Computed values

## W(110) (clean surface), reaction HfCl4 → HfCl3* + Cl* at a full inhibitor layer of phenylphosphonic acid (bound by PhPO3H2 → PC6H6O3* + ½ H2; 2.0 per nm²), less one molecule per cell,, 1.48 nm² periodic slab model
r²SCAN+rVV10 results
remark: not checked against measurements; other bonds change too
energy of the transition state with respect to the separated reactants: -3.62 eV
increase in TS energy caused by the inhibitor, relative to the uninhibited surface, each at its best site: -0.60 eV
E(adsorbed products) − E(separated reactants): -3.70 eV

## Cu(111) (clean surface), reaction [C2H3O2]* + HfI4 → I* + [C2H3O2]HfI3* at a full inhibitor layer of acetic acid (bound by AcOH → C2H3O2* + ½ H2; 6.7 per nm²), surface cell area 1.48 nm², p = 10 Pa
transition-state theory on optB88-vdW//r²SCAN+rVV10 results
remark: not checked against measurements; from a constrained structure, not a true saddle; the top may be a constrained point on the way into the layer; with estimated vibrations
log10[k(250 °C)/s⁻¹] for the adsorbed precursor state reacting: 9.7
log10 of the reactive sticking coefficient at 250 °C: -3.7

## amorphous HfO2 with 6.7×10¹⁴ OH/cm², reaction O-H* + Hf(NMe2)4 → O-Hf(NMe2)3* + HNMe2 (Hf(NMe2)4 = tetrakis(dimethylamido)hafnium) at a full inhibitor layer of 1,2-ethanedithiol (bound by ethanedithiol + OH* → C2H5S2* + H2O; 3.3 per nm²), less one molecule per cell,, 1.19 nm² periodic slab model
HSE06-D3(BJ)//r²SCAN+rVV10 results
remark: not checked against measurements; one patch of a glass that a learned potential made
E(adsorbed products) − E(separated reactants): -1.66 eV
reaction energy to the fully separated products, referenced to the separated reactants: -1.65 eV

## Si0.5Ge0.5(100)-2×1 surface with one hydrogen atom bonded to each end of every dimer, reaction Ge-H* + PH2(tBu) → Ge-PH2* + isobutane (PH2(tBu) = (tert-butyl)phosphine), 1.22 nm² periodic slab model
ωB97M-V//r²SCAN+rVV10 results
remark: not checked against measurements; one random arrangement of the alloy
E(adsorbed products) − E(separated reactants): -1.00 eV
reaction energy to the fully separated products, referenced to the separated reactants: -0.77 eV
energy of desorption of the volatile product: 0.24 eV

## amorphous Si3N4 with 4.3 NH2 and 4.3 NH per nm², carrying the product of N-H* + Ru(cymene)(chd) → N-Ru(cymene)(chd·H)*, reaction Ru(cymene)(chd·H)* + H2 → RuH(cymene)(chd·H)* + H* (with that H on an atom that held the fragment), 1.16 nm² periodic slab model
rev-vdW-DF2//r²SCAN+rVV10 results
remark: not checked against measurements; its edge-sharing tetrahedra may be unusually reactive; one patch of a glass that a learned potential made; the reference surface relaxed to a lower form; the slab has a lower form; the surface rearranged as it relaxed
E(adsorbed products) − E(separated reactants): 0.24 eV

## amorphous SiO2 with 4.1×10¹⁴ OH/cm², reaction O-H* + Hf(NMe2)4 → O-Hf(NMe2)3* + HNMe2 (Hf(NMe2)4 = tetrakis(dimethylamido)hafnium) at a full inhibitor layer of octylphosphonic acid (bound by OctPO3H2 + OH* → PC8H18O3* + H2O; 4.1 per nm²), less one molecule per cell,, surface cell area 1.45 nm², p = 10 Pa
transition-state theory on HSE06-D3(BJ)//r²SCAN+rVV10 results
remark: not checked against measurements; an unconfirmed saddle; one patch of a glass that a learned potential made; the reference layer relaxed to a lower form; the slab has a lower form; with estimated vibrations
log10[k(250 °C)/s⁻¹] for the adsorbed precursor state reacting: -1.6

## hydroxylated rutile-type SnO2(110) with 4.7 μ1-OH and 4.7 μ2-OH per nm², reaction Ru(dmbd)(CO)3 → Ru(dmbd)(CO)2* + CO (Ru(dmbd)(CO)3 = tricarbonyl(2,3-dimethylbutadiene)ruthenium), 1.29 nm² periodic slab model
r²SCAN+rVV10 results
remark: this method missed its lab check on barriers; sensitive to the slab's thickness
activation barrier from the adsorbed state: 1.43 eV
energy of the transition state with respect to the separated reactants: 0.77 eV

## bare C54-TiSi2(001), bis(ethylbenzene)molybdenum adsorbed, 1.57 nm² cell
transition-state theory on rev-vdW-DF2//r²SCAN+rVV10 results
remark: not checked against measurements; a structure isn't fully relaxed; the adsorbed molecule has a nearly broken bond; the slab has a lower form
Arrhenius activation energy of molecular desorption at 250 °C: 2.61 eV
base-10 logarithm of the rate constant for desorption of the intact molecule in s⁻¹ at 150 °C: -11.3
base-10 logarithm of the rate constant for desorption of the intact molecule in s⁻¹ at 250 °C: -5.3
base-10 logarithm of the rate constant for desorption of the intact molecule in s⁻¹ at 350 °C: -1.3
base-10 logarithm of the rate constant for desorption of the intact molecule in s⁻¹ at 450 °C: 1.6

## clean TiN(100), RuO4 adsorbed on a full inhibitor layer of 1-octanethiol (bound by OctSH → C8H17S* + ½ H2; 5.6 per nm²), less one molecule per cell,, 1.78 nm² periodic slab model
transition-state theory on optB88-vdW//r²SCAN+rVV10 results
remark: not checked against measurements; the reference layer relaxed to a lower form; with estimated vibrations
Arrhenius activation energy of molecular desorption at 250 °C: 5.18 eV
base-10 logarithm of the rate constant for desorption of the intact molecule in s⁻¹ at 150 °C: -44.0
base-10 logarithm of the rate constant for desorption of the intact molecule in s⁻¹ at 250 °C: -32.2
base-10 logarithm of the rate constant for desorption of the intact molecule in s⁻¹ at 350 °C: -24.2

## amorphous MoO3 with an OH density of 4.1 nm⁻², as a model of native Mo oxide, MoCl5 adsorbed on a full inhibitor layer of pyridine (bound by pyridine → C5H4N* + H*; 2.0 per nm²), surface cell area 1.46 nm², p = 10 Pa
transition-state theory on optB88-vdW//r²SCAN+rVV10 results
remark: not checked against measurements; its electronic state is in doubt; one patch of a glass that a learned potential made; with estimated vibrations
log10 of the equilibrium fractional coverage of the molecular (non-dissociated) precursor state at 400 °C, ignoring its reactions: 0.0

## bare Co(0001), H2 adsorbed on a full inhibitor layer of acetic acid (bound by AcOH → C2H3O2* + ½ H2; 6.8 per nm²), 1.47 nm² cell
r²SCAN+rVV10 results
remark: includes a rearrangement of the surface
shortest adsorbate–surface H–Co distance (H of the adsorbate, Co of the surface): 1.68 angstrom
relative lengthening of the adsorbate's most stretched H-H bond on adsorption: 10 %
net Bader charge of the adsorbed molecule: 0.00 e

## amorphous Al2O3 with 7.2×10¹⁴ OH/cm², MoCl5 adsorbed on a full inhibitor layer of phenylphosphonic acid (bound by PhPO3H2 + OH* → PC6H6O3* + H2O; 3.6 per nm²), less one molecule per cell,, 1.11 nm² periodic slab model
r²SCAN+rVV10 results
remark: not checked against measurements; one patch of a glass that a learned potential made; the reference layer relaxed to a lower form; the slab has a lower form
molecular adsorption energy, E(surface + molecule) − E(surface) − E(molecule): -1.13 eV

## Ru(0001) (clean surface), tricarbonyl(trimethylenemethane)ruthenium adsorbed on a full inhibitor layer of butylamine (bound by BuNH2 → C4H10N* + ½ H2; 2.5 per nm²), less one molecule per cell,, 1.57 nm² periodic slab model
r²SCAN+rVV10 results
shortest Ru_mol···Ru_surf contact: 2.60 angstrom

## bare TaN(100) (cubic, distorted), reaction Hf(NMe2)4 → C8H23HfN4* + H* (by C-H scission, on the surface's metal atoms; Hf(NMe2)4 = tetrakis(dimethylamido)hafnium) at a full inhibitor layer of ethanol (bound by EtOH → C2H5O* + ½ H2; 7.8 per nm²), less one molecule per cell,, 1.54 nm² periodic slab model
r²SCAN+rVV10 results
remark: not checked against measurements; the ideal slab's distortion is peculiar to this cell
energy of the transition state with respect to the separated reactants: 1.77 eV
increase in TS energy caused by the inhibitor, relative to the uninhibited surface, each at its best site: 5.20 eV

## bare C54-TiSi2(001) versus amorphous SiO2 with 4.1 OH per nm², initial uptake of (1-ethyl-1,4-cyclohexadiene)(ethylbenzene)ruthenium with no inhibitor, precursor at 10 Pa
transition-state theory on r²SCAN+rVV10 (no better than guessing on published processes) results
remark: this method missed its lab check on sticking probabilities; first steps on ideal surfaces, not a film's selectivity; one patch of a glass that a learned potential made; the limits are for a further step that takes 1 s or no time; the reference surface relaxed to a lower form; the slab has a lower form; this approach missed its lab check on selectivity; uptake on SiO2 is rough; uptake on TiSi2(001) may be too high
lower limit of the base-10 logarithm of the rate of uptake on TiSi2(001) relative to that on SiO2 at 150 °C: 0.0
upper limit of log10 of the uptake rate on TiSi2(001) over that on SiO2 at 150 °C: 4.4
upper limit of log10 of the uptake rate on TiSi2(001) over that on SiO2 at 350 °C: 8.5

## Si(100)-(2×1), with one H on each dimer atom, carrying the product of Ru(chd)(CO)3 → Ru(chd)(CO)2* + CO, H2 adsorbed, 1.18 nm² periodic slab model
transition-state theory on optB88-vdW//r²SCAN+rVV10 results
remark: not checked against measurements
base-10 logarithm of the rate constant for desorption of the intact molecule in s⁻¹ at 150 °C: 12.4
base-10 logarithm of the rate constant for desorption of the intact molecule in s⁻¹ at 250 °C: 12.4
base-10 logarithm of the rate constant for desorption of the intact molecule in s⁻¹ at 350 °C: 12.4
base-10 logarithm of the rate constant for desorption of the intact molecule in s⁻¹ at 450 °C: 12.4

## amorphous Ta2O5 with 4.7×10¹⁴ OH/cm², reaction [C4H10O3P]* + Ru(tmm)(CO)3 → [C4H10O3P]Ru(tmm)(CO)2* + CO (Ru(tmm)(CO)3 = tricarbonyl(trimethylenemethane)ruthenium) at a full inhibitor layer of butylphosphonic acid (bound by BuPO3H2 + OH* → PC4H10O3* + H2O; 4.7 per nm²), 1.27 nm² periodic slab model
rev-vdW-DF2//r²SCAN+rVV10 results
remark: not checked against measurements; a higher saddle may lie on the way; from a constrained structure, not a true saddle; one patch of a glass that a learned potential made; the slab has a lower form
energy of the transition state with respect to the separated reactants: 2.51 eV
activation barrier from the adsorbed state: 2.95 eV

## bare WC(0001), W-terminated, reaction Hf(NMe2)4 → Hf(NMe2)3* + NMe2* (Hf(NMe2)4 = tetrakis(dimethylamido)hafnium) at a full inhibitor layer of aniline (bound by aniline → C6H6N* + ½ H2; 3.4 per nm²), 0.88 nm² periodic slab model
r²SCAN+rVV10 results
remark: not checked against measurements; crowded by its periodic images; from a constrained structure, not a true saddle; the layer has a lower form
activation barrier from the adsorbed state: 6.72 eV

## bare W(110) against amorphous Si3N4 having 4.3 NH2 and 4.3 NH sites per nm², initial uptake of triisobutylaluminium with no inhibitor, precursor pressure of 10 Pa
transition-state theory on rev-vdW-DF2//r²SCAN+rVV10 (no better than guessing on published processes) results
remark: this method missed its lab check on sticking probabilities; first steps on ideal surfaces, not a film's selectivity; one patch of a glass that a learned potential made; the slab has a lower form; this approach missed its lab check on selectivity; uptake on Si3N4 is rough; uptake on W(110) may be too high
base-10 logarithm of the uptake rate on W(110) relative to Si3N4 at 150 °C: 0.0
base-10 logarithm of the uptake rate on W(110) relative to Si3N4 at 350 °C: 4.4

## Ge(100)-(2×1) with H-Ge-Ge-H surface dimers (one H per dimer atom), reaction MoO2Cl2 → MoO2Cl* + Cl*, 1.28 nm² periodic slab model
r²SCAN+rVV10 results
remark: this method missed its lab check on barriers; a lower path may exist
activation barrier from the adsorbed state: 1.75 eV
energy of the transition state with respect to the separated reactants: 1.28 eV

## wurtzite CoO(0001) with 5.7 bridging OH per nm² (a model of cobalt's native oxide), MoO2Cl2 adsorbed on a full inhibitor layer of acetylacetone (enol) (bound by Hacac + OH* → C5H7O2* + H2O; 2.8 per nm²), 1.40 nm² cell
transition-state theory on r²SCAN+rVV10 results
remark: not checked against measurements; with estimated vibrations
Arrhenius activation energy of molecular desorption at 400 °C: 2.47 eV
log₁₀ of the Arrhenius prefactor for desorption of the intact molecule, in s⁻¹, at 400 °C: 17.7
base-10 logarithm of the rate constant for desorption of the intact molecule in s⁻¹ at 250 °C: -6.1
base-10 logarithm of the rate constant for desorption of the intact molecule in s⁻¹ at 400 °C: -0.8
base-10 logarithm of the rate constant for desorption of the intact molecule in s⁻¹ at 550 °C: 2.6

## bare β-Mo2N(001), MoO2Cl2 adsorbed, 1.44 nm² periodic slab model
rev-vdW-DF2//r²SCAN+rVV10 results
remark: not checked against measurements; its electronic state is in doubt; r2SCAN+rVV10's magnetism here may be an artefact; the slab has a lower form
molecular adsorption energy, E(surface + molecule) − E(surface) − E(molecule): -5.14 eV

## Mo(110) (clean surface), MoO2Cl2 adsorbed on a full inhibitor layer of pyridine (bound by pyridine → C5H4N* + ½ H2; 4.6 per nm²), 1.54 nm² periodic slab model
optB88-vdW//r²SCAN+rVV10 results
remark: not checked against measurements; it binds more strongly between the inhibitors; the adsorbed precursor is ionized, so this holds only at about one per cell
molecular adsorption energy, E(surface + molecule) − E(surface) − E(molecule): -1.26 eV